DFT results

Calculations on a single W-for-Pt substitution 1.0 Å under the terminating Si plane of PtSi(011) (axes chosen so that b < a < c) with rev-vdW-DF2 yield a height h of W above the top atoms of the bare surface of -0.74 Å, a W displacement from the ideal lattice site of 0.23 Å, a distance between W and the closest Si atom of 2.43 Å, a distance between W and the closest Pt atom of 2.92 Å, a Bader charge of the tungsten atom of 0.21 e and a largest atomic displacement in the host lattice of 0.15 Å.
With rev-vdW-DF2, we obtain for the W_Rh defect 1.8 Å below the Rh(100) surface a height h of W above the top atoms of the bare surface of -1.75 Å, a W displacement from the ideal lattice site of 0.07 Å, a distance between W and the closest Rh atom of 2.60 Å, a Bader charge of the tungsten atom of 1.12 e and a largest atomic displacement in the host lattice of 0.02 Å.
With rev-vdW-DF2, we obtain for a single W-for-Ti substitution 4.7 Å under the terminating Si plane of C54 TiSi$_{2}$(111) (lattice parameters a < b < c) (remark: the clean surface is partly reconstructed) a height h of W above the top atoms of the bare surface of -4.71 Å, a W displacement from the ideal lattice site of 0.02 Å, a distance between W and the closest Si atom of 2.55 Å, a Bader charge of the tungsten atom of 0.08 e and a largest atomic displacement in the host lattice of 0.05 Å.
With rev-vdW-DF2, we obtain for the W_Ta defect 2.2 Å below the Ta(110) surface a height h of W above the top atoms of the bare surface of -2.26 Å, a W displacement from the ideal lattice site of 0.02 Å, a distance between W and the closest Ta atom of 2.72 Å, a Bader charge of the tungsten atom of -0.68 e and a largest atomic displacement in the host lattice of 0.08 Å.
With rev-vdW-DF2, we obtain for a single W_Si defect 1.4 Å beneath the Si-terminated NiSi$_{2}$(111) surface a height h of W above the top atoms of the bare surface of -1.43 Å, a W displacement from the ideal lattice site of 0.02 Å, a distance between W and the closest Ni atom of 2.40 Å, a distance between W and the closest Si atom of 2.62 Å, a Bader charge of the tungsten atom of 0.59 e and a largest atomic displacement in the host lattice of 0.16 Å.
Calculations on a single W_Sc defect 4.8 Å beneath the Sc-terminated ScSi(010) surface (axes c < a < b) with rev-vdW-DF2 (remark: run without spin, though it may be magnetic) yield a height h of W above the top atoms of the bare surface of -4.94 Å, a W displacement from the ideal lattice site of 0.12 Å, a distance between W and the closest Si atom of 2.61 Å, a Bader charge of the tungsten atom of 0.11 e and a largest atomic displacement in the host lattice of 0.25 Å.
Calculations on W substituting for one Al atom in the top layer of Al/Co-terminated CoAl(110) with rev-vdW-DF2 yield a height h of W above the top atoms of the bare surface of -0.10 Å, a W displacement from the ideal lattice site of 0.10 Å, a distance between W and the closest Co atom of 2.43 Å, a distance between W and the closest Al atom of 2.86 Å, a Bader charge of the tungsten atom of 0.27 e and a largest atomic displacement in the host lattice of 0.10 Å.
With rev-vdW-DF2, we obtain for the W_Mo defect 0.7 Å below the Mo(111) surface a height h of W above the top atoms of the bare surface of -0.73 Å, a W displacement from the ideal lattice site of 0.00 Å, a distance between W and the closest Mo atom of 2.63 Å, a Bader charge of the tungsten atom of -0.21 e and a largest atomic displacement in the host lattice of 0.01 Å.